{"formula": "Ge6SnSi3C6", "sg": "Pm", "case": "+2% biaxial strain in the (001) plane", "xc": "DFT (PBEsol)", "V/N [Å3/atom]": 14}